Simulation summary

| crystal | case | theory | effective coordination number of Ga | mean bond length of Ga [Å] | effective coordination number of Zn | mean bond length of Zn [Å] | effective coordination number of W | mean bond length of W [Å] |
|---|---|---|---|---|---|---|---|---|
| rs-GaN with 37.5 cation% Zn and 12.5 cation% W | 0 GPa, Ga24Zn18W6N48 quasirandom supercell, single configuration | r2SCAN+rVV10 | 4.7 | 2.037 | 4.7 | 2.152 | 4.3 | 1.942 |